{"formula": "a-InGaZnO4 (cooling rate 270 K/ps)", "case": "O atom (bonded to 3 In; 3.01 Å from the defect) at an O vacancy with one H 2.3 Å away (charge -1; as H on metal; the missing O was bonded to 2 In and 2 Zn; the metals nearest to the vacant site are Zn at 1.6 Å, In at 1.8 Å, Zn at 1.9 Å, In at 2.3 Å and Ga at 3.4 Å)", "xc": "LAK on r2SCAN geometries", "remark": "such values missed their lab check; a learned potential made the glass; it may ionize in a larger cell; metals trap two of the electrons, and in HSE06 such forms are almost never as stable as charge +1", "¹⁷O QCC (C_Q) [MHz]": 5.87}
{"formula": "amorphous In-Ga-Zn-O (In:Ga:Zn = 3:2:1)", "case": "O atom (bonded to 1 In and 2 Ga; 3.44 Å from the defect) at interstitial H (charge +1; as a hydroxyl; nearest metals In at 2.5 Å, Zn at 2.5 Å, Zn at 2.8 Å, In at 2.9 Å and In at 3.0 Å)", "xc": "HSE06 on r2SCAN geometries", "remark": "such values missed their lab check; a learned potential made the glass", "¹⁷O QCC (C_Q) [MHz]": 5.70}
{"formula": "a-GaZnO (Ga:Zn = 2:1)", "case": "O atom (bonded to 3 Ga and 1 Zn at 1.91 to 2.10 Å), defect-free, quenched sample 3", "xc": "r²SCAN", "remark": "such values missed their lab check; a learned potential made the glass; the sign means little, as η is near 1", "¹⁷O QCC (C_Q) [MHz]": 2.73, "quadrupole asymmetry parameter η": 0.96}
{"formula": "amorphous In-Ga-Zn oxide (In:Ga:Zn = 1:4:1)", "case": "O atom (of a hydroxyl; neighbours Zn at 2.01 Å (which has 4 O), In at 2.27 Å (5 O), In at 2.62 Å (7 O); H at 0.970 Å; 0.97 Å from the defect) at interstitial H (charge +1; as a hydroxyl; nearest metals Zn at 2.4 Å, In at 2.7 Å, In at 2.8 Å, Zn at 2.9 Å and Ga at 3.2 Å)", "xc": "LAK on r2SCAN geometries", "remark": "such values missed their lab check; a learned potential made the glass", "¹⁷O QCC (C_Q) [MHz]": -6.40, "quadrupole asymmetry parameter η": 0.13}
{"formula": "amorphous In-Ga-Zn-O (In:Ga:Zn = 2:1:3)", "case": "O atom (bonded to 3 In and 1 Zn; 3.63 Å from the defect) at interstitial H (charge +1; as a hydroxyl; nearest metals Ga at 2.5 Å, In at 2.5 Å, Ga at 2.8 Å, Zn at 2.9 Å and In at 2.9 Å)", "xc": "LAK on r2SCAN geometries", "remark": "such values missed their lab check; a learned potential made the glass", "¹⁷O QCC (C_Q) [MHz]": 3.83}
{"formula": "amorphous In-Ga-Zn-O (In:Ga:Zn = 4:1:1)", "case": "O atom (bonded to 3 In; 2.15 Å from the defect) at interstitial H (charge -1; as a hydroxyl; nearest metals In at 2.6 Å, In at 2.7 Å, In at 2.8 Å, Zn at 3.2 Å and In at 3.2 Å)", "xc": "HSE06 on r2SCAN geometries", "remark": "such values missed their lab check; a learned potential made the glass; it may ionize in a larger cell; metals trap two of the electrons, and in HSE06 such forms are almost never as stable as charge +1", "¹⁷O QCC (C_Q) [MHz]": 3.29}
{"formula": "amorphous Ga-Zn oxide (Ga:Zn = 5:1)", "case": "O atom (bonded to 3 Ga; 2.90 Å from the defect) at an O vacancy (charge +2; the missing O was bonded to 3 Ga; nearest metals Ga at 1.9 Å, Ga at 2.6 Å, Ga at 2.8 Å, Ga at 3.0 Å and Ga at 3.0 Å)", "xc": "HSE06 on r2SCAN geometries", "remark": "such values missed their lab check; a learned potential made the glass; includes a lasting rearrangement of the glass", "¹⁷O QCC (C_Q) [MHz]": 6.06}
{"formula": "amorphous In-Ga-Zn-O (In:Ga:Zn = 5:1:3)", "case": "O atom (bonded to 1 In, 1 Ga and 1 Zn at 1.79 to 2.10 Å), defect-free, quenched sample 5", "xc": "HSE06 on r2SCAN geometries", "remark": "such values missed their lab check; a learned potential made the glass", "¹⁷O QCC (C_Q) [MHz]": 4.69}
{"formula": "a-GaZnO (Ga:Zn = 1:2)", "case": "O atom (bonded to 2 Ga and 1 Zn; 2.68 Å from the defect) at an O vacancy holding one H (charge -1; as H on metal; the missing O was bonded to 1 Ga and 3 Zn; nearest metals Ga at 1.7 Å, Zn at 1.9 Å, Zn at 2.1 Å, Zn at 2.3 Å and Ga at 3.5 Å)", "xc": "HSE06 on r2SCAN geometries", "remark": "such values missed their lab check; a learned potential made the glass; metals trap two of the electrons, and in HSE06 such forms are almost never as stable as charge +1", "¹⁷O QCC (C_Q) [MHz]": 5.50}
{"formula": "a-GaZnO (Ga:Zn = 1:1)", "case": "O atom (bonded to 1 Ga and 2 Zn; 3.56 Å from the defect) (the lower in coupling of 2 such) at an O vacancy holding one H (charge +1; as H on metal; the missing O was bonded to 2 Ga and 1 Zn; nearest metals Ga at 1.8 Å, Zn at 2.0 Å, Ga at 2.8 Å, Ga at 3.5 Å and Ga at 3.6 Å)", "xc": "LAK on r2SCAN geometries", "remark": "such values missed their lab check; a learned potential made the glass", "¹⁷O QCC (C_Q) [MHz]": 3.47}
{"formula": "a-GaZnO (Ga:Zn = 1:5)", "case": "O atom (bonded to 4 Zn at 1.92 to 2.12 Å), defect-free, quenched sample 5", "xc": "r²SCAN", "remark": "such values missed their lab check; a learned potential made the glass", "¹⁷O QCC (C_Q) [MHz]": -1.82, "quadrupole asymmetry parameter η": 0.56}
{"formula": "amorphous In-Ga-Zn-O (In:Ga:Zn = 10:1:1)", "case": "O atom (bonded to 2 In and 1 Ga; 2.94 Å from the defect) at interstitial H (charge -1; as a hydroxyl; nearest metals Ga at 2.7 Å, Zn at 2.7 Å, In at 2.8 Å, In at 3.0 Å and In at 3.2 Å)", "xc": "r²SCAN", "remark": "such values missed their lab check; a learned potential made the glass; it may ionize in a larger cell; metals trap two of the electrons, and in HSE06 such forms are almost never as stable as charge +1; includes a lasting rearrangement of the glass", "¹⁷O QCC (C_Q) [MHz]": 5.16, "quadrupole asymmetry parameter η": 0.39}
{"formula": "amorphous In-Ga-Zn oxide (In:Ga:Zn = 2:1:2)", "case": "O atom (bonded to 2 In, 1 Ga and 1 Zn; 2.69 Å from the defect) at interstitial H (charge -1; as a hydroxyl; nearest metals In at 2.7 Å, Zn at 2.7 Å, Zn at 2.7 Å, Ga at 2.9 Å and Zn at 3.0 Å)", "xc": "r²SCAN", "remark": "such values missed their lab check; a learned potential made the glass; metals trap two of the electrons, and in HSE06 such forms are almost never as stable as charge +1; includes a lasting rearrangement of the glass", "¹⁷O QCC (C_Q) [MHz]": 2.43, "quadrupole asymmetry parameter η": 0.23}
{"formula": "amorphous In-Ga-Zn-O (In:Ga:Zn = 4:2:3)", "case": "O atom (bonded to 2 In and 2 Zn; 3.47 Å from the defect) at an O vacancy (charge 0; the missing O was bonded to 2 In and 2 Zn; nearest metals Zn at 1.8 Å, In at 1.9 Å, Zn at 2.1 Å, In at 2.4 Å and Ga at 3.4 Å)", "xc": "r²SCAN", "remark": "such values missed their lab check; a learned potential made the glass", "¹⁷O QCC (C_Q) [MHz]": 2.59, "quadrupole asymmetry parameter η": 0.68}
{"formula": "a-InGaO (In:Ga = 1:5)", "case": "O atom (bonded to 3 Ga; 2.80 Å from the defect) at an O vacancy (charge +2; the missing O was bonded to 1 In and 2 Ga; nearest metals Ga at 2.2 Å, In at 2.3 Å, Ga at 2.7 Å, Ga at 2.9 Å and Ga at 3.3 Å)", "xc": "r²SCAN", "remark": "such values missed their lab check; a learned potential made the glass", "¹⁷O QCC (C_Q) [MHz]": 4.73, "quadrupole asymmetry parameter η": 0.14}
{"formula": "Ga2O3 in the amorphous state", "case": "O atom (neighbours Ga at 1.85 Å (which has 4 O), Ga at 1.85 Å (5 O), Ga at 2.06 Å (4 O); 2.12 Å from the defect) at an O vacancy holding two H (charge 0; as two H on metals; the missing O was bonded to 3 Ga; nearest metals Ga at 1.6 Å, Ga at 2.0 Å, Ga at 2.1 Å, Ga at 3.0 Å and Ga at 3.6 Å)", "xc": "r²SCAN", "remark": "such values missed their lab check; a learned potential made the glass", "¹⁷O QCC (C_Q) [MHz]": 4.47, "quadrupole asymmetry parameter η": 0.41}
{"formula": "amorphous In-Ga-Zn-O (In:Ga:Zn = 2:3:1)", "case": "O atom (bonded to 1 In, 1 Ga and 1 Zn at 1.81 to 2.13 Å), defect-free, quenched sample 7", "xc": "r²SCAN", "remark": "such values missed their lab check; a learned potential made the glass", "¹⁷O QCC (C_Q) [MHz]": 5.43, "quadrupole asymmetry parameter η": 0.74}
{"formula": "a-InGaO (In:Ga = 2:1)", "case": "O atom (bonded to 1 In and 2 Ga at 1.82 to 2.06 Å), defect-free, quenched sample 6", "xc": "r²SCAN", "remark": "such values missed their lab check; a learned potential made the glass", "¹⁷O QCC (C_Q) [MHz]": 4.95, "quadrupole asymmetry parameter η": 0.40}
{"formula": "amorphous In-Ga-Zn-O (In:Ga:Zn = 1:2:1)", "case": "O atom (bonded to 2 Ga and 1 Zn; 2.42 Å from the defect) at interstitial H (charge -1; as a hydroxyl; nearest metals Zn at 2.3 Å, Zn at 2.4 Å, Ga at 2.6 Å, Zn at 2.8 Å and Ga at 3.1 Å)", "xc": "r²SCAN", "remark": "such values missed their lab check; a learned potential made the glass; metals trap two of the electrons, and in HSE06 such forms are almost never as stable as charge +1", "¹⁷O QCC (C_Q) [MHz]": 6.11, "quadrupole asymmetry parameter η": 0.75}
{"formula": "a-InGaO (In:Ga = 3:1)", "case": "O atom (bonded to 2 In and 2 Ga; 2.90 Å from the defect) at an O vacancy (charge +2; the missing O was bonded to 4 In; nearest metals In at 2.5 Å, In at 2.6 Å, In at 2.7 Å, In at 2.8 Å and Ga at 2.9 Å)", "xc": "LAK on r2SCAN geometries", "remark": "such values missed their lab check; a learned potential made the glass", "¹⁷O QCC (C_Q) [MHz]": 2.55}
{"formula": "a-InZnO (In:Zn = 1:3)", "case": "O atom (bonded to 3 In and 1 Zn; to 2 In and 2 Zn without the defect; 3.13 Å from the defect) at an O vacancy holding one H (charge +1; as H on metal; the missing O was bonded to 3 In and 1 Zn; nearest metals In at 2.0 Å, In at 2.3 Å, Zn at 2.6 Å, In at 2.7 Å and In at 3.6 Å)", "xc": "LAK on r2SCAN geometries", "remark": "such values missed their lab check; a learned potential made the glass; the sign means little, as η is near 1", "¹⁷O QCC (C_Q) [MHz]": -2.74}
{"formula": "a-InGaO (In:Ga = 1:2)", "case": "O atom (bonded to 1 In and 2 Ga at 1.85 to 2.14 Å), defect-free, quenched sample 3", "xc": "HSE06 on r2SCAN geometries", "remark": "such values missed their lab check; a learned potential made the glass", "¹⁷O QCC (C_Q) [MHz]": 4.50}
{"formula": "amorphous In-Ga-Zn-O (In:Ga:Zn = 1:1:2)", "case": "O atom (bonded to 2 In and 2 Zn; 2.04 Å from the defect) at an O vacancy with one H 4.3 Å away (charge -1; as H on metal; the missing O was bonded to 2 In and 2 Zn; the metals nearest to the vacant site are In at 1.7 Å, Zn at 1.9 Å, Zn at 2.0 Å, Zn at 2.6 Å and Zn at 3.3 Å)", "xc": "HSE06 on r2SCAN geometries", "remark": "such values missed their lab check; a learned potential made the glass; it may ionize in a larger cell; metals trap two of the electrons, and in HSE06 such forms are almost never as stable as charge +1; includes a lasting rearrangement of the glass", "¹⁷O QCC (C_Q) [MHz]": 1.77}
{"formula": "amorphous In-Zn oxide (In:Zn = 1:2)", "case": "O atom (bonded to 1 In and 3 Zn; 3.45 Å from the defect) at interstitial H (charge -1; as a hydroxyl; nearest metals Zn at 2.4 Å, Zn at 2.4 Å, Zn at 2.4 Å, Zn at 2.4 Å and In at 2.5 Å)", "xc": "LAK on r2SCAN geometries", "remark": "such values missed their lab check; a learned potential made the glass; it may ionize in a larger cell; metals trap two of the electrons, and in HSE06 such forms are almost never as stable as charge +1", "¹⁷O QCC (C_Q) [MHz]": -3.66}
{"formula": "amorphous In-Zn oxide (In:Zn = 2:1)", "case": "O atom (bonded to 4 In; 3.81 Å from the defect) at interstitial H (charge +1; as a hydroxyl; nearest metals Zn at 2.4 Å, Zn at 2.6 Å, In at 2.7 Å, In at 2.9 Å and In at 2.9 Å)", "xc": "r²SCAN", "remark": "such values missed their lab check; a learned potential made the glass", "¹⁷O QCC (C_Q) [MHz]": 2.80, "quadrupole asymmetry parameter η": 0.71}
{"formula": "amorphous In-Ga-Zn-O (In:Ga:Zn = 5:1:6)", "case": "O atom (bonded to 1 In, 1 Ga and 1 Zn; 3.77 Å from the defect) at an O vacancy (charge 0; the missing O was bonded to 2 In and 2 Zn; nearest metals In at 1.8 Å, In at 1.9 Å, Zn at 2.0 Å, Zn at 2.6 Å and Ga at 3.7 Å)", "xc": "LAK on r2SCAN geometries", "remark": "such values missed their lab check; a learned potential made the glass", "¹⁷O QCC (C_Q) [MHz]": 3.59}
{"formula": "a-InZnO (In:Zn = 1:1)", "case": "O atom (bonded to 3 In; 3.11 Å from the defect) at an O vacancy (charge +2; the missing O was bonded to 1 In and 2 Zn; nearest metals Zn at 2.1 Å, Zn at 2.1 Å, In at 2.5 Å, In at 3.4 Å and Zn at 3.5 Å)", "xc": "r²SCAN", "remark": "such values missed their lab check; a learned potential made the glass", "¹⁷O QCC (C_Q) [MHz]": 5.40, "quadrupole asymmetry parameter η": 0.43}
{"formula": "a-InGaO (In:Ga = 1:1)", "case": "O atom (bonded to 2 In and 1 Ga; 3.92 Å from the defect) at an O vacancy (charge +2; the missing O was bonded to 1 In and 2 Ga; nearest metals Ga at 1.9 Å, Ga at 2.1 Å, In at 2.4 Å, In at 3.4 Å and In at 3.6 Å)", "xc": "HSE06 on r2SCAN geometries", "remark": "such values missed their lab check; a learned potential made the glass", "¹⁷O QCC (C_Q) [MHz]": 6.01}
{"formula": "a-InZnO (In:Zn = 5:1)", "case": "O atom (neighbours Zn at 2.04 Å (which has 4 O), In at 2.07 Å (5 O), In at 2.16 Å (6 O), In at 2.52 Å (6 O); 2.38 Å from the defect) at an O vacancy (charge +2; the missing O was bonded to 4 In; nearest metals In at 2.4 Å, In at 2.4 Å, In at 2.5 Å, In at 2.6 Å and Zn at 3.7 Å)", "xc": "r²SCAN", "remark": "such values missed their lab check; a learned potential made the glass; the sign means little, as η is near 1", "¹⁷O QCC (C_Q) [MHz]": -2.85, "quadrupole asymmetry parameter η": 0.91}